When Cr at the Mo/β-Si$_3$N$_4$ coincidence phase boundary, (110) plane of Mo against (0001) plane of β-Si$_3$N$_4$ (Γ = 1/1.05 atoms/nm², 15:2 interface supercell, twisted by 19.5°, Si$_3$N$_4$ lattice strained 3.6% and 1.5%) is calculated with GGA-PBEsol (remark: the same calculation in r2SCAN missed its lab check; an idealized interface, with no sites tried inside the Si3N4; the fracture surfaces are metastable; the parted face has a broken bond, near which the guest sits; includes a transfer of charge that parted faces wouldn't have), the Rice-Wang change in the work of separation per solute atom (negative if embrittling) (solute on the Si3N4 fracture surface) is -1.25 eV.
When Mn substituting for Sc at the coincidence interface of Al$_3$Sc(111) with Ta-terminated WC-type TaN(0001) (Γ = 1/0.87 atoms/nm², 1:4 interface supercell, twisted by 0°, TaN lattice strained -1.6% and -1.6%) is calculated with RPBE (remark: the same calculation in r2SCAN missed its lab check; an idealized interface, with no sites tried inside the TaN; the conductor would break within itself first), the Rice-Wang change in the work of separation per solute atom (negative if embrittling) (solute on the Al3Sc fracture surface) is 0.11 eV.
We ran RPBE on Cu-for-W substitution at the CSL interface of tetragonal WSi$_2$(110) and TiN(111) (N-terminated) (Γ = 1/0.71 atoms/nm², 4:9 interface supercell, twisted by 0.2°, TiN lattice strained 1.2% and 0.4%) (remark: the same calculation in r2SCAN missed its lab check; an idealized interface, with no sites tried inside the TiN; the fracture surfaces are metastable) and found that its Rice-Wang change in the work of separation per solute atom (negative if embrittling) (solute on the TiN fracture surface) is -1.15 eV.
We ran GGA-PBEsol on Si_Ta at the (10$\bar{1}$1) twin boundary of WC-type TaN (areal solute density 1/0.90 nm⁻²) (remark: not checked against measurements) and found that its Rice-Wang change in the work of separation per solute atom (negative if embrittling) (solute at its most stable site on either fracture surface) is -2.60 eV.
We ran r²SCAN on cobalt at the coincidence-lattice interface between the (111) face of Rh and the (0001) face of Ti (one impurity atom per 1.00 nm², near-coincidence match of 16:13 surface cells, in-plane rotation 13.9°, misfit accommodated by straining the titanium 1.6% and 1.6%) (remark: this method missed its lab check; an idealized interface, with no sites tried inside the Ti; a lower structure may exist; the conductor would break within itself first) and found that its Rice-Wang change in the work of separation per solute atom (negative if embrittling) (solute on the Rh fracture surface) is -0.20 eV and its change in the work of separation per area (solute on the Rh fracture surface) is -0.03 J/m².
We ran r²SCAN on H at the Σ5 (001) twist grain boundary in fcc Cu (one solute atom per 0.64 nm²) (remark: only its sign was checked against measurements) and found that its Rice-Wang change in the work of separation per solute atom (negative if embrittling) (solute at its most stable site on either fracture surface) is -0.48 eV and its change in the work of separation per area (solute at its most stable site on either fracture surface) is -0.12 J/m².
We ran r²SCAN on interstitial F at the (011) TB in C54-type TiSi$_2$ (one impurity atom per 1.13 nm², a being the shortest cell edge and c the longest) (remark: not checked against measurements; the fracture surfaces are metastable; may depend strongly on the coverage) and found that its Rice-Wang change in the work of separation per solute atom (negative if embrittling) (solute left where the cleavage finds it) is -3.66 eV, its change in the work of separation per area (solute left where the cleavage finds it) is -0.52 J/m² and its free-surface segregation energy from an interstitial site in bulk TiSi2 (negative if bound) (solute left where the cleavage finds it) is -4.77 eV.
We ran r²SCAN on Pnma NiSi(010) ∥ TaN(0001) (WC-type, Ta-terminated) coincidence interface with P on an Ni site (Γ = 1/1.42 atoms/nm², 5:19 interface supercell, twisted by 7.4°, TaN lattice strained 3.5% and -3%) (remark: this method missed its lab check; an idealized interface, with no sites tried inside the TaN; the host has moments that may be an artifact; the conductor would break within itself first) and found that its Rice-Wang change in the work of separation per solute atom (negative if embrittling) (solute on the NiSi fracture surface) is -1.55 eV and its change in the work of separation per area (solute on the NiSi fracture surface) is -0.17 J/m².
We ran r²SCAN on N at a Σ3(110) twist GB in bcc W (areal solute density 1/0.85 nm⁻²) (remark: only its sign was checked against measurements) and found that its Rice-Wang change in the work of separation per solute atom (negative if embrittling) (solute left where the cleavage finds it) is -1.77 eV and its change in the work of separation per area (solute left where the cleavage finds it) is -0.33 J/m².
We ran RPBE on Mn in place of Co at the Σ3 (112)[1$\bar{1}$0] symmetric tilt boundary of CaF2-structure CoSi$_2$ (areal solute density 1/1.04 nm⁻²) (remark: not checked against measurements; the fracture surfaces are metastable) and found that its Rice-Wang change in the work of separation per solute atom (negative if embrittling) (solute left where the cleavage finds it) is -0.25 eV.
When an atom of copper replacing scandium at the coincidence interface joining the (111) face of Al$_3$Sc to the (0001) face of titanium (one impurity atom per 0.87 nm², near-coincidence match of 1:4 surface cells, in-plane rotation 0°, misfit accommodated by straining the titanium -1.6% and -1.6%) is calculated with RPBE (remark: the same calculation in r2SCAN missed its lab check; an idealized interface, with no sites tried inside the Ti; the conductor would break within itself first), the Rice-Wang change in the work of separation per solute atom (negative if embrittling) (solute on the Ti fracture surface) is 1.19 eV.
We ran GGA-PBEsol on C11b WSi$_2$ with Ta substituted on W sites at the (114)[1$\bar{1}$0] symmetric tilt grain boundary (areal solute density 1/0.82 nm⁻²) (remark: not checked against measurements) and found that its Rice-Wang change in the work of separation per solute atom (negative if embrittling) (solute at its most stable site on either fracture surface) is -0.04 eV.